HSE06 gives LiY<sub>2</sub>Mg (P4mm, no. 99) a computed bandgap energy of 0.00 eV. HSE12s predicts that SiGe<sub>2</sub> (Pnnm, no. 58) has a computed bandgap energy of 0.00 eV. HSE06 gives Nb<sub>2</sub>Ca<sub>4</sub>S<sub>9</sub> (P6<sub>3</sub>/m, no. 176) a computed bandgap energy of 2.48 eV. r2SCAN predicts that Cd<sub>8</sub>PtCu<sub>3</sub> (Pm-3m, no. 221) has a computed bandgap energy of 0.00 eV. r2SCAN predicts that KLiS (P-6m2) has a computed bandgap energy of 3.09 eV. HSE06 gives SrBaFr<sub>2</sub>F<sub>6</sub> (Fm-3m, no. 225) a computed bandgap energy of 7.41 eV. LDA gives VOBr (Pmmn, no. 59) a computed bandgap energy of 0.00 eV. HISS gives NiIr (P4/mmm, no. 123) (lattice parameters set to IrRh values) a computed bandgap energy of 0.00 eV. r2SCAN+rVV10 predicts that SnCdCu<sub>2</sub>Te<sub>4</sub> (I-42m, no. 121) (uniaxial strain ε = +0.75% along [100]) has a computed bandgap energy of 0.17 eV. HSE06 gives K<sub>3</sub>SbTe<sub>3</sub> (R3m, no. 160) a computed bandgap energy of 1.58 eV. r2SCAN predicts that Rb<sub>4</sub>SeTe (R-3m, no. 166) ((11-20)-plane biaxial strain: -2.4%) has a computed bandgap energy of 2.20 eV. HSE06 gives WCrSr<sub>2</sub>O<sub>6</sub> (I4/m, no. 87) a computed bandgap energy of 0.00 eV. WC predicts that Al<sub>3</sub>ScN<sub>4</sub> (P3m1, no. 156) ((0001)-plane biaxial strain: -2%) has a computed bandgap energy of 2.83 eV. DD-RSH-CAM predicts that AlAs ((001)-plane biaxial strain: -1.5%) has a computed bandgap energy of 2.03 eV. In the lab, unstrained AlAs (F-43m) shows a band gap of 2.15 eV (300 K). HSE06 predicts that CsHS (R3m) has a computed bandgap energy of 4.21 eV. DD-RSH-CAM predicts that Al<sub>3</sub>InSbAs<sub>3</sub> (P3m1, no. 156) ((10-10)-plane biaxial strain: +1.5%) has a computed bandgap energy of 1.05 eV.